Computed values

Task: estimate the HSE06 on r²SCAN geometries result for a Ga atom (bonded to 5 O; 3.76 Å from the defect) at interstitial H (charge -1; as a hydroxyl; nearest metals Ga at 2.4 Å, Zn at 2.5 Å, Ga at 2.5 Å, Zn at 2.7 Å and Zn at 2.8 Å) in amorphous InGaZnO4 (cooled at 3 K/ps) (remark: such values missed their lab check; a learned potential made the glass; it may ionize in a larger cell; metals trap two of the electrons, and in HSE06 such forms are almost never as stable as charge +1; includes a lasting rearrangement of the glass).
Answer: nuclear quadrupole coupling constant C_Q of ⁷¹Ga -10.1 MHz